First-principles data

Within DFT-r2SCAN, La2Ni4AuSi3 (P-4m2) is found to have a computed E_g (with SOC) of 0.00 eV.
monoclinic Na₂AgP₂O₇ (C2/c) was studied in DFT-HSE06, where its computed energy gap equals 2.34 eV.